[DFT (PBEsol)] intermetallic NbCoPb [F4̄3m, cubic], biaxially strained by +3% in the (110) plane: lowest Γ-point phonon frequency excluding acoustic modes (imaginary reported as negative) = 158.8 1/cm
[DFT (PBE)] Sr2SnPbO6 [P4/mmm]: lowest Γ-point phonon frequency excluding acoustic modes (imaginary reported as negative) = -73.23 1/cm
[r2SCAN meta-GGA] Si2GeSn [R3m], +2.4% uniaxial strain along [1-100] (remark: doubtful: differences from other cells or methods may come from unequal k-meshes, smearings or other settings): lowest Γ-point phonon frequency excluding acoustic modes (imaginary reported as negative) = 65.17 1/cm
[MACE-MPA-0 (machine-learned potential)] TaSbSe₅ [I4mm, tetragonal]: lowest Γ-point phonon frequency excluding acoustic modes (imaginary reported as negative) = -40.57 1/cm
[PET-MAD-S 1.6 (machine-learned potential)] Zn₄PTe₂Br [Pmm2, orthorhombic]: lowest Γ-point phonon frequency excluding acoustic modes (imaginary reported as negative) = 26.60 1/cm
[PBE+D3(BJ)] ZrCl4 [P2/c], -2.4% biaxial strain in the (010) plane: lowest Γ-point phonon frequency excluding acoustic modes (imaginary reported as negative) = 48.85 1/cm, average high-frequency dielectric constant = 3.467, direction-averaged n(0) = 1.862
[SevenNet-l3i5 (machine-learned potential)] C7Si5 [P3m1]: lowest Γ-point phonon frequency excluding acoustic modes (imaginary reported as negative) = -40.96 1/cm
[EAM (force field)] intermetallic TaWNi₆ [P6̄m2, hexagonal]: lowest Γ-point phonon frequency excluding acoustic modes (imaginary reported as negative) = 46.44 1/cm